Simulation summary

According to r2SCAN+rVV10, the ligand transfer Cl* + Htfac → tfac* + HCl (tfac = trifluoroacetylacetonate), which hands tfac to a top Mg atom (originally bonded to 5 Cl) on MgCl2(10-14) (1.56 nm² cell) (remark: the saddle may be that of another motion) has a QTAIM charge of the reacting Cl atom in the transition state of -0.33 e, a QTAIM charge of the reacting H atom in the transition state of 0.34 e and a QTAIM charge of the reacting O atom in the transition state of -1.32 e.